compound	space group	case	method	remark	surface formation energy [J m-2]
(010) TaNbW<sub>2</sub>O<sub>8</sub> surface	#35	7.0 Å thick layer	r2SCAN meta-GGA	doubtful: it includes the strain energy of another functional's geometry	1.46
(101) SrCu<sub>2</sub>S<sub>2</sub> surface	#139	10.7 Å thick layer	r²SCAN+D3(BJ)-ATM	-	0.82
(0001) hcp Mn surface	-	16.1 Å thick layer	DFT-LDA	doubtful	3.40
(110) CsCl-type AgCd surface	-	9.4 Å thick layer	DFT (PBEsol)	-	0.85
(001) FeSi-type RuSi surface	#198	21.3 Å thick layer	DFT (PBE)	-	2.10
(11-20) Sn<sub>3</sub>CGe<sub>2</sub> surface	#156	8.3 Å thick layer	r2SCAN meta-GGA	-	0.62
(110) LT-TiPtGe surface	-	12.5 Å thick layer	rSCAN	doubtful: it includes the strain energy of another functional's geometry	2.10
AgBiSCl2	Cmcm	(100) surface, 6.0 Å film	DFT (PBEsol)	-	0.34